First-principles data

According to DFT-r2SCAN, a manganese atom occupying a chromium lattice site in tetragonal IrCrTi2 (#123) (25% Mn-doped) has a density of states within about 0.4 eV of the Fermi energy of 0.531 states/eV per atom and a DOS spin polarization near EF of -63.32 %.
According to PET-OMat-S (machine-learned potential), a (100)-oriented surface of tetragonal RhLaMgSi2 (#119) (4.1 Å thick layer) has an E_surf of 1.10 J m-2.
At the r2SCAN+D3(BJ) level, rhombohedral Ru2Ba6N6O (#148) shows a calculated Eg of 0.00 eV.
At the DFT-HSE06 level, a neutral Sn vacancy in YAlSn2 (P4/mmm) (32-atom cell) shows a density of states within about 0.4 eV of the Fermi energy of 0.412 states/eV per atom.
At the PBEsol+SOC level, a (110)-oriented surface of tetragonal Fe2WV (#123) (3.9 Å thick layer) (remark: doubtful) shows an E_surf of 3.09 J m-2.
According to r2SCAN+SOC, the (10-10) surface of YPd2Sn (P63/mmc) (11.8 Å film) has a workfunction of 3.52 eV.
According to DFT-r2SCAN, a neutral Al-on-Sc antisite (site 1 of 4) in Sc5Al3N8 (P4mm) (32-atom cell) has an average displacement of first-nearest-neighbor atoms away from the defect site of -0.055 Å and a maximum atomic displacement in the host lattice of 0.078 Å.
At the PBEsol+DMFT level, a silver atom occupying a platinum lattice site in cubic PtFe2 (#227) (1-in-8 replacement) shows a largest lasting magnetic moment of any d shell in the paramagnetic regime of 2.178 μ_B and a largest instantaneous d-electron local moment of 2.560 μ_B.
According to PET-OMAD-S (machine-learned potential), the (100) surface of LaAgCu (C2/m) (8.1 Å film) has an E_surf of 1.10 J m-2.
At the DFT-PBEsol level, In4Ta3NbO16 (C2) shows a ΔH_mix relative to InTaO4 (C2) and InNbO4 (C2) of -0.272 meV/atom.
According to AM05, a (100)-oriented surface of orthorhombic BiF3 (9.8 Å thick layer) (remark: doubtful: it includes the strain energy of another functional's geometry) has an E_surf of 0.73 J m-2.
At the DFT-r2SCAN level, monoclinic Cr2ScTe4 (#12) shows a density of states within about 0.2 eV of the Fermi energy of 0.381 states/eV per atom, a DOS spin polarization near EF of 87.18 % and a max. atomic spin moment ms of 3.219 μ_B.
According to DFT (LDA), rutile-type ZrO2 has a calculated largest gap near EF of 3.620 eV and a calculated HOMO-LUMO gap of 3.620 eV. In the lab, ZrO2 (phase not stated) shows a band gap of 5.8 eV (indirect).
According to DFT-HSE06, a neutral ruthenium antisite on the niobium site (next to 4 Nb and 4 Ru) in tetragonal RuNb3 (#123) (32-atom supercell) has a density of states within about 0.4 eV of the Fermi energy of 0.512 states/eV per atom.
At the DFT-HSE06 level, neutral hydrogen at an interstitial site in orthorhombic CdFr2Se2 (#72) (30-atom supercell, elemental reference states) (remark: doubtful: it includes the strain energy of another functional's geometry) shows an E_f of 2.20 eV.
At the DFT-HSE06 level, a (010)-oriented surface of orthorhombic Tl2KBr3 (#71) (6.5 Å thick layer) shows a calculated minimum direct energy gap of 4.157 eV.